Computed values

Crystal	System	Method	Remark	Result
isolated Sn⁰–Ta⁰ atom pair	lowest electronic state found, head-on collision, by centre-of-mass energy	scalar-relativistic Hartree-Fock	not checked against measurements	minimum internuclear distance at a collision energy of 300 eV 0.986 Å; minimum internuclear distance at a collision energy of 1000 eV 0.739 Å; minimum internuclear distance at a collision energy of 3000 eV 0.544 Å
isolated Cu⁰–Hf⁰ atom pair	lowest electronic state found, head-on collision, by centre-of-mass energy	scalar-relativistic CCSD(T)	not checked against measurements	minimum internuclear distance at a collision energy of 300 eV 0.854 Å
an isolated pair of neutral N and Ca atoms	lowest electronic state found, head-on collision, by centre-of-mass energy	scalar-relativistic PBE0	not checked against measurements; the basis may hold a barely bound electron too tightly	minimum internuclear distance at a collision energy of 300 eV 0.544 Å
an isolated pair of neutral Cr and Pb atoms	lowest electronic state found, head-on collision, by centre-of-mass energy	scalar-relativistic CCSD(T)	not checked against measurements	minimum internuclear distance at a collision energy of 300 eV 0.895 Å; minimum internuclear distance at a collision energy of 1000 eV 0.657 Å
isolated Ca⁰–Co⁰ atom pair	lowest electronic state found, head-on collision, by centre-of-mass energy	scalar-relativistic CCSD(T)	not checked against measurements; less sure, as one determinant describes the pair poorly	minimum internuclear distance at a collision energy of 3 eV 1.613 Å
isolated Cd⁰–Xe⁰ atom pair	lowest electronic state found, head-on collision, by centre-of-mass energy	scalar-relativistic MP2	not checked against measurements	minimum internuclear distance at a collision energy of 1 eV 2.674 Å; minimum internuclear distance at a collision energy of 3 eV 2.296 Å; minimum internuclear distance at a collision energy of 10 eV 1.902 Å; minimum internuclear distance at a collision energy of 30 eV 1.577 Å; minimum internuclear distance at a collision energy of 100 eV 1.257 Å; minimum internuclear distance at a collision energy of 300 eV 1.001 Å
an isolated pair of neutral B and Sr atoms	lowest electronic state found, head-on collision, by centre-of-mass energy	scalar-relativistic Hartree-Fock	not checked against measurements	minimum internuclear distance at a collision energy of 1 eV 2.001 Å; minimum internuclear distance at a collision energy of 3 eV 1.791 Å; minimum internuclear distance at a collision energy of 10 eV 1.429 Å; minimum internuclear distance at a collision energy of 30 eV 1.106 Å; minimum internuclear distance at a collision energy of 100 eV 0.823 Å; minimum internuclear distance at a collision energy of 300 eV 0.578 Å
an isolated pair of neutral V and Zn atoms	lowest electronic state found, head-on collision, by centre-of-mass energy	scalar-relativistic LDA	not checked against measurements	minimum internuclear distance at a collision energy of 1 eV 1.898 Å; minimum internuclear distance at a collision energy of 3 eV 1.730 Å; minimum internuclear distance at a collision energy of 10 eV 1.479 Å; minimum internuclear distance at a collision energy of 30 eV 1.227 Å; minimum internuclear distance at a collision energy of 100 eV 0.962 Å; minimum internuclear distance at a collision energy of 300 eV 0.729 Å
isolated neutral Ir–Ir diatomic system	lowest electronic state found, head-on collision, by centre-of-mass energy	scalar-relativistic r2SCAN	not checked against measurements; lacks spin-orbit coupling, which matters here	minimum internuclear distance at a collision energy of 1 eV 1.782 Å; minimum internuclear distance at a collision energy of 3 eV 1.728 Å; minimum internuclear distance at a collision energy of 10 eV 1.608 Å; minimum internuclear distance at a collision energy of 30 eV 1.442 Å; minimum internuclear distance at a collision energy of 100 eV 1.222 Å; minimum internuclear distance at a collision energy of 300 eV 1.005 Å
isolated Sb⁰–Ir⁰ atom pair	lowest electronic state found, head-on collision, by centre-of-mass energy	scalar-relativistic r2SCAN	not checked against measurements	minimum internuclear distance at a collision energy of 1000 eV 0.757 Å; minimum internuclear distance at a collision energy of 3000 eV 0.558 Å
isolated neutral O–O diatomic system	lowest electronic state found, head-on collision, by centre-of-mass energy	scalar-relativistic LDA	not checked against measurements	minimum internuclear distance at a collision energy of 3000 eV 0.1374 Å
isolated Hf⁰–Pb⁰ atom pair	lowest electronic state found, head-on collision, by centre-of-mass energy	scalar-relativistic LDA	not checked against measurements	minimum internuclear distance at a collision energy of 300 eV 1.022 Å; minimum internuclear distance at a collision energy of 1000 eV 0.778 Å; minimum internuclear distance at a collision energy of 3000 eV 0.588 Å
an isolated pair of neutral Br and Te atoms	lowest electronic state found, head-on collision, by centre-of-mass energy	scalar-relativistic ωB97M-V	not checked against measurements	minimum internuclear distance at a collision energy of 1000 eV 0.681 Å; minimum internuclear distance at a collision energy of 3000 eV 0.4786 Å
isolated B⁰–Ga⁰ atom pair	lowest electronic state found, head-on collision, by centre-of-mass energy	scalar-relativistic r2SCAN	not checked against measurements	minimum internuclear distance at a collision energy of 1000 eV 0.3322 Å; minimum internuclear distance at a collision energy of 3000 eV 0.2029 Å
isolated K⁰–Pb⁰ atom pair	lowest electronic state found, head-on collision, by centre-of-mass energy	scalar-relativistic ωB97M-V	not checked against measurements	minimum internuclear distance at a collision energy of 300 eV 0.890 Å; minimum internuclear distance at a collision energy of 1000 eV 0.641 Å; minimum internuclear distance at a collision energy of 3000 eV 0.4487 Å
an isolated pair of neutral Ne and Al atoms	lowest electronic state found, head-on collision, by centre-of-mass energy	scalar-relativistic PBE0	not checked against measurements	minimum internuclear distance at a collision energy of 1 eV 1.894 Å; minimum internuclear distance at a collision energy of 3 eV 1.539 Å; minimum internuclear distance at a collision energy of 10 eV 1.235 Å; minimum internuclear distance at a collision energy of 30 eV 1.006 Å; minimum internuclear distance at a collision energy of 100 eV 0.776 Å; minimum internuclear distance at a collision energy of 300 eV 0.534 Å
an isolated pair of neutral Zr and I atoms	lowest electronic state found, head-on collision, by centre-of-mass energy	scalar-relativistic r2SCAN	not checked against measurements	minimum internuclear distance at a collision energy of 300 eV 0.966 Å; minimum internuclear distance at a collision energy of 1000 eV 0.706 Å; minimum internuclear distance at a collision energy of 3000 eV 0.502 Å
isolated Ca⁰–Cs⁰ atom pair	lowest electronic state found, head-on collision, by centre-of-mass energy	scalar-relativistic CCSD(T)	not checked against measurements	minimum internuclear distance at a collision energy of 3000 eV 0.4212 Å
isolated Sb⁰–Te⁰ atom pair	lowest electronic state found, head-on collision, by centre-of-mass energy	scalar-relativistic PBE0	not checked against measurements	minimum internuclear distance at a collision energy of 1 eV 2.049 Å; minimum internuclear distance at a collision energy of 3 eV 1.967 Å; minimum internuclear distance at a collision energy of 10 eV 1.797 Å; minimum internuclear distance at a collision energy of 30 eV 1.564 Å; minimum internuclear distance at a collision energy of 100 eV 1.264 Å; minimum internuclear distance at a collision energy of 300 eV 1.007 Å
isolated Zr⁰–Xe⁰ atom pair	lowest electronic state found, head-on collision, by centre-of-mass energy	scalar-relativistic Hartree-Fock	not checked against measurements	minimum internuclear distance at a collision energy of 1 eV 2.702 Å; minimum internuclear distance at a collision energy of 3 eV 2.363 Å; minimum internuclear distance at a collision energy of 10 eV 1.997 Å; minimum internuclear distance at a collision energy of 30 eV 1.655 Å; minimum internuclear distance at a collision energy of 100 eV 1.293 Å; minimum internuclear distance at a collision energy of 300 eV 0.984 Å
isolated Co⁰–Cu⁰ atom pair	lowest electronic state found, head-on collision, by centre-of-mass energy	scalar-relativistic MP2	not checked against measurements; less sure, as one determinant describes the pair poorly	minimum internuclear distance at a collision energy of 10 eV 1.424 Å; minimum internuclear distance at a collision energy of 100 eV 0.955 Å; minimum internuclear distance at a collision energy of 300 eV 0.736 Å
isolated Ne⁰–Pd⁰ atom pair	lowest electronic state found, head-on collision, by centre-of-mass energy	scalar-relativistic LDA	not checked against measurements	minimum internuclear distance at a collision energy of 1000 eV 0.4837 Å; minimum internuclear distance at a collision energy of 3000 eV 0.3173 Å
isolated N⁰–Ir⁰ atom pair	lowest electronic state found, head-on collision, by centre-of-mass energy	scalar-relativistic Hartree-Fock	not checked against measurements	minimum internuclear distance at a collision energy of 300 eV 0.668 Å; minimum internuclear distance at a collision energy of 1000 eV 0.4671 Å; minimum internuclear distance at a collision energy of 3000 eV 0.3147 Å
isolated O⁰–Ti⁰ atom pair	lowest electronic state found, head-on collision, by centre-of-mass energy	scalar-relativistic Hartree-Fock	not checked against measurements	minimum internuclear distance at a collision energy of 1 eV 1.305 Å; minimum internuclear distance at a collision energy of 3 eV 1.248 Å; minimum internuclear distance at a collision energy of 10 eV 1.119 Å; minimum internuclear distance at a collision energy of 30 eV 0.944 Å; minimum internuclear distance at a collision energy of 100 eV 0.737 Å; minimum internuclear distance at a collision energy of 300 eV 0.558 Å
isolated Mn⁰–Zn⁰ atom pair	lowest electronic state found, head-on collision, by centre-of-mass energy	scalar-relativistic MP2	not checked against measurements	minimum internuclear distance at a collision energy of 1 eV 2.286 Å; minimum internuclear distance at a collision energy of 10 eV 1.563 Å; minimum internuclear distance at a collision energy of 100 eV 0.971 Å; minimum internuclear distance at a collision energy of 300 eV 0.739 Å; minimum internuclear distance at a collision energy of 1000 eV 0.528 Å; minimum internuclear distance at a collision energy of 3000 eV 0.3742 Å
an isolated pair of neutral Sr and Ir atoms	lowest electronic state found, head-on collision, by centre-of-mass energy	scalar-relativistic PBE0	not checked against measurements	minimum internuclear distance at a collision energy of 300 eV 0.946 Å; minimum internuclear distance at a collision energy of 1000 eV 0.707 Å; minimum internuclear distance at a collision energy of 3000 eV 0.519 Å
isolated Ba⁰–Tl⁰ atom pair	lowest electronic state found, head-on collision, by centre-of-mass energy	scalar-relativistic PBE0	not checked against measurements	minimum internuclear distance at a collision energy of 300 eV 1.053 Å; minimum internuclear distance at a collision energy of 1000 eV 0.790 Å; minimum internuclear distance at a collision energy of 3000 eV 0.580 Å
an isolated pair of neutral Ca atoms	lowest electronic state found, head-on collision, by centre-of-mass energy	scalar-relativistic LDA	not checked against measurements	minimum internuclear distance at a collision energy of 1 eV 2.609 Å; minimum internuclear distance at a collision energy of 3 eV 2.016 Å; minimum internuclear distance at a collision energy of 10 eV 1.618 Å; minimum internuclear distance at a collision energy of 30 eV 1.302 Å; minimum internuclear distance at a collision energy of 100 eV 0.964 Å; minimum internuclear distance at a collision energy of 300 eV 0.721 Å
isolated N⁰–Co⁰ atom pair	lowest electronic state found, head-on collision, by centre-of-mass energy	scalar-relativistic ωB97M-V	not checked against measurements	minimum internuclear distance at a collision energy of 1 eV 1.268 Å; minimum internuclear distance at a collision energy of 3 eV 1.198 Å; minimum internuclear distance at a collision energy of 10 eV 1.067 Å; minimum internuclear distance at a collision energy of 30 eV 0.901 Å; minimum internuclear distance at a collision energy of 100 eV 0.703 Å; minimum internuclear distance at a collision energy of 300 eV 0.537 Å
isolated Mn⁰–Os⁰ atom pair	lowest electronic state found, head-on collision, by centre-of-mass energy	scalar-relativistic MP2	not checked against measurements; lacks spin-orbit coupling, which matters here; far from CCSD(T), as second order isn't enough	minimum internuclear distance at a collision energy of 30 eV 1.259 Å
isolated Rb⁰–Cs⁰ atom pair	lowest electronic state found, head-on collision, by centre-of-mass energy	scalar-relativistic Hartree-Fock	not checked against measurements	minimum internuclear distance at a collision energy of 1 eV 3.179 Å; minimum internuclear distance at a collision energy of 3 eV 2.607 Å; minimum internuclear distance at a collision energy of 10 eV 2.119 Å; minimum internuclear distance at a collision energy of 30 eV 1.722 Å; minimum internuclear distance at a collision energy of 100 eV 1.310 Å; minimum internuclear distance at a collision energy of 300 eV 0.981 Å
isolated Na⁰–Kr⁰ atom pair	lowest electronic state found, head-on collision, by centre-of-mass energy	scalar-relativistic r2SCAN	not checked against measurements	minimum internuclear distance at a collision energy of 1000 eV 0.4671 Å; minimum internuclear distance at a collision energy of 3000 eV 0.3059 Å